Relaxed structures from a DFT study of a free-standing (101) film of 8 cation layers cut from polar orthorhombic (Pca21) HfO2; polar axis c, 1×2 cell, with 3 × (F⁻ added on the positive face and O replaced by F on the negative face) per 73 Å² cell

They can include metastable forms, forms that only their symmetry keeps from distorting, and reference structures, such as a clean host or a free molecule. Many lattices were held, and may come from another functional. Learned potentials proposed many of the starting structures, and made any amorphous part.

A film (6 F, 32 Hf and 61 O atoms), relaxed in r2SCAN+rVV10:
99
Lattice="5.0147 0 0 0 14.5163 0 0 0 30.5" pbc="T T F"
F 0.927 11.456 6.991
F 4.954 0.838 7.938
O 1.835 5.829 8.102
F 4.436 8.136 8.544
O 2.086 9.397 8.844
O 2.55 13.043 8.836
O 2.236 2.263 8.904
Hf 1.261 11.404 8.871
Hf 1.28 4.181 9.038
Hf 1.428 0.296 9.086
Hf 1.265 7.528 9.064
O 4.376 3.898 9.342
O 4.429 10.985 9.514
O 0.366 13.303 9.93
O 0.556 6.01 10.261
Hf 3.554 9.406 10.396
Hf 3.629 2.293 10.54
O 2.76 7.345 10.556
O 2.794 0.286 10.682
O 0.425 1.394 10.715
Hf 3.623 12.773 10.713
O 2.233 3.999 10.786
O 2.198 11.076 10.759
O 0.405 8.618 10.864
Hf 3.798 5.519 10.997
O 4.567 3.9 11.935
O 4.491 11.519 12.16
Hf 1.373 7.558 12.334
Hf 1.361 0.345 12.354
O 2.816 9.165 12.401
O 2.758 2.048 12.459
O 2.217 12.899 12.46
O 2.335 5.596 12.626
O 4.553 14.089 12.613
Hf 1.385 3.694 12.749
O 4.606 6.615 12.663
Hf 1.331 10.955 12.653
O 0.502 1.984 13.546
O 0.479 9.227 13.504
Hf 3.749 12.884 14.026
O 2.319 0.091 14.265
Hf 3.704 5.663 14.259
O 2.294 7.381 14.312
O 2.755 10.89 14.318
Hf 3.717 1.719 14.401
O 2.789 3.655 14.423
O 0.474 4.691 14.434
Hf 3.695 9.015 14.373
O 0.522 12.014 14.473
O 4.636 0.057 15.294
O 4.624 7.344 15.333
Hf 1.397 3.749 16.04
Hf 1.429 11.021 15.998
O 2.766 5.499 16.135
O 2.838 12.705 16.067
O 2.318 1.749 16.173
O 4.653 2.738 16.166
Hf 1.393 7.154 16.24
O 2.347 9.035 16.191
O 4.676 10.01 16.176
Hf 1.402 14.355 16.175
O 0.454 5.421 17.065
O 0.517 12.672 17.13
Hf 3.704 1.879 17.757
Hf 3.753 9.135 17.783
O 0.42 0.813 17.949
O 2.347 3.61 17.926
O 2.376 10.844 17.932
Hf 3.73 5.243 18.023
O 2.82 7.153 18.021
O 0.489 8.09 18.043
Hf 3.734 12.502 17.975
O 2.796 14.392 17.978
O 4.663 3.514 18.885
O 4.697 10.762 18.904
Hf 1.471 7.261 19.64
Hf 1.374 14.501 19.551
O 2.705 1.741 19.679
O 4.766 6.141 19.742
O 2.759 9.004 19.718
O 2.351 5.282 19.8
O 2.263 12.544 19.75
O 4.649 13.425 19.792
Hf 1.448 10.625 19.864
Hf 1.323 3.427 19.986
O 0.39 1.585 20.655
O 0.523 8.816 20.8
Hf 3.763 5.262 21.289
Hf 3.601 12.723 21.324
O 2.38 14.403 21.442
Hf 3.631 1.507 21.451
F 0.333 11.557 21.525
O 0.459 4.365 21.559
O 2.843 10.822 21.576
O 2.933 3.348 21.687
O 2.97 7.122 21.672
Hf 3.761 8.981 21.65
F 4.516 14.24 22.518
F 4.229 9.068 23.509

A film (6 F, 32 Hf and 61 O atoms), relaxed in r2SCAN+rVV10:
99
Lattice="5.0147 0 0 0 14.5163 0 0 0 30.6" pbc="T T F"
F 1.14 11.386 7.004
F 0.211 0.674 7.732
F 0.045 7.741 7.86
O 2.581 5.746 8.829
Hf 1.338 11.352 8.9
O 2.638 13.023 8.895
O 2.31 2.204 8.973
O 2.285 9.385 9.002
Hf 1.499 0.231 9.107
Hf 1.396 4.088 9.092
Hf 1.455 7.518 9.162
O 4.518 3.66 9.338
O 4.491 10.929 9.46
O 0.414 13.251 9.922
O 0.461 5.936 10.064
Hf 3.691 2.27 10.619
Hf 3.634 9.534 10.639
O 0.447 1.294 10.733
O 2.835 0.249 10.771
Hf 3.703 5.554 10.832
O 2.808 7.462 10.81
O 0.414 8.518 10.799
O 2.194 11.134 10.828
Hf 3.69 12.761 10.752
O 2.216 3.92 10.854
O 4.544 3.944 11.9
O 4.51 11.248 11.996
Hf 1.372 0.323 12.365
Hf 1.355 7.579 12.437
O 2.739 2.052 12.53
O 2.282 5.62 12.637
O 2.739 9.261 12.567
O 2.27 12.878 12.566
O 4.63 13.884 12.587
O 4.612 6.599 12.661
Hf 1.342 10.965 12.723
Hf 1.327 3.72 12.774
O 0.432 1.964 13.499
O 0.422 9.23 13.553
Hf 3.712 12.93 14.128
Hf 3.669 5.712 14.248
O 2.314 0.138 14.297
Hf 3.679 1.797 14.427
O 2.284 7.411 14.401
O 2.747 10.937 14.445
O 2.739 3.71 14.465
O 0.415 4.692 14.482
Hf 3.678 9.052 14.494
O 0.46 11.974 14.491
O 4.621 0.079 15.273
O 4.625 7.36 15.376
Hf 1.364 3.82 16.089
Hf 1.391 11.06 16.073
O 2.785 12.771 16.123
O 2.272 1.809 16.197
O 4.642 2.739 16.165
O 2.745 5.539 16.217
Hf 1.382 14.412 16.168
O 2.305 9.072 16.322
O 4.641 10.05 16.282
Hf 1.356 7.178 16.353
O 0.468 12.736 17.134
O 0.407 5.45 17.159
Hf 3.675 1.948 17.759
O 0.396 0.835 17.922
Hf 3.707 9.177 17.907
O 2.332 3.626 17.986
O 2.314 10.974 18.033
Hf 3.719 12.563 18.02
O 2.796 14.468 17.987
Hf 3.688 5.277 18.149
O 0.389 8.087 18.127
O 2.767 7.174 18.164
O 4.678 3.472 18.837
O 4.647 10.851 18.979
Hf 1.318 0.076 19.469
O 2.77 1.764 19.787
Hf 1.404 7.284 19.791
O 2.644 9.108 19.757
O 4.66 13.444 19.778
O 2.256 5.281 19.905
O 2.212 12.732 19.936
Hf 1.313 3.429 20.023
O 4.736 6.062 19.968
Hf 1.394 10.713 19.96
O 0.531 1.445 20.718
O 0.383 8.944 20.847
Hf 3.663 12.767 21.353
Hf 3.778 1.955 21.508
O 4.948 3.74 21.51
Hf 3.644 5.327 21.537
O 2.618 7.244 21.538
O 2.839 10.878 21.612
Hf 3.626 8.985 21.732
F 0.377 11.736 21.679
O 2.527 3.52 21.808
O 3.356 0.042 22.136
F 4.578 6.17 23.007
F 3.989 9.161 23.596

A film (6 F, 32 Hf and 61 O atoms), relaxed in r2SCAN+rVV10:
99
Lattice="5.0147 0 0 0 14.5163 0 0 0 30.6" pbc="T T F"
F 1.169 11.409 7.01
F 0.149 0.704 7.833
F 0.075 7.684 7.83
O 2.585 5.72 8.844
Hf 1.34 11.347 8.908
O 2.635 13.03 8.92
O 2.308 2.189 9.002
O 2.282 9.377 9.006
Hf 1.393 4.07 9.119
Hf 1.489 0.228 9.151
Hf 1.463 7.503 9.162
O 4.511 3.659 9.387
O 4.491 10.912 9.437
O 0.409 13.237 9.953
O 0.471 5.929 10.083
Hf 3.642 9.533 10.634
Hf 3.686 2.253 10.66
O 2.827 0.239 10.81
O 0.449 1.289 10.791
Hf 3.708 5.532 10.836
O 2.818 7.449 10.809
O 0.416 8.506 10.786
O 2.2 11.136 10.834
Hf 3.682 12.761 10.775
O 2.21 3.895 10.88
O 4.537 3.936 11.94
O 4.52 11.223 11.973
Hf 1.375 0.315 12.426
Hf 1.358 7.566 12.42
O 2.745 2.032 12.574
O 2.282 5.601 12.638
O 2.736 9.259 12.563
O 2.275 12.873 12.603
O 4.629 13.876 12.637
O 4.614 6.592 12.658
Hf 1.34 10.961 12.727
Hf 1.327 3.699 12.802
O 0.424 9.216 13.543
O 0.433 1.957 13.556
Hf 3.677 5.69 14.231
Hf 3.701 12.937 14.18
O 2.307 0.131 14.367
O 2.286 7.4 14.379
Hf 3.682 1.779 14.493
O 2.743 3.687 14.49
O 0.422 4.686 14.498
Hf 3.676 9.048 14.474
O 2.752 10.941 14.456
O 0.441 11.942 14.49
O 4.633 0.069 15.343
O 4.614 7.355 15.362
Hf 1.368 3.792 16.109
Hf 1.382 11.058 16.071
O 4.652 2.727 16.228
O 2.748 5.538 16.189
O 2.774 12.772 16.177
O 2.303 1.793 16.272
Hf 1.359 7.169 16.299
O 2.293 9.062 16.29
O 4.643 10.021 16.277
Hf 1.375 14.423 16.284
O 0.416 5.461 17.143
O 0.457 12.695 17.143
Hf 3.691 1.93 17.865
Hf 3.685 9.172 17.874
O 2.317 3.66 17.985
O 2.322 10.913 18.026
O 0.44 0.838 18.063
Hf 3.681 5.284 18.081
O 2.763 7.187 18.121
O 0.395 8.089 18.116
Hf 3.724 12.552 18.057
O 2.822 14.453 18.094
O 4.638 3.541 18.86
O 4.64 10.8 18.996
Hf 1.437 0.107 19.682
Hf 1.371 7.315 19.717
O 2.696 1.87 19.8
O 2.657 9.059 19.784
O 4.758 13.389 19.83
O 2.213 5.323 19.859
O 4.7 6.128 19.931
Hf 1.393 10.695 19.947
O 2.261 12.627 19.861
Hf 1.256 3.393 20.025
O 0.409 1.517 20.753
O 0.415 8.892 20.86
Hf 3.632 12.746 21.314
Hf 3.524 5.322 21.377
O 4.926 3.9 21.561
O 2.815 10.855 21.639
O 2.884 0.016 21.66
Hf 3.752 2.024 21.737
O 2.74 7.197 21.706
Hf 3.656 9.015 21.722
F 0.35 11.652 21.686
O 2.464 3.615 21.775
F 4.104 1.714 23.59
F 4.125 8.996 23.579
